{"compound": "melt-quenched amorphous InGaZnO4 (quench rate 3 K/ps)", "system": "O atom (bonded to 1 In and 2 Ga at 1.84 to 2.15 Å), quenched structure 8, no defects", "method": "r2SCAN meta-GGA", "remark": "such values missed their lab check; a learned potential made the glass", "C_Q (e²qQ/h) of ¹⁷O [MHz]": 2.46, "EFG asymmetry parameter η": 0.16}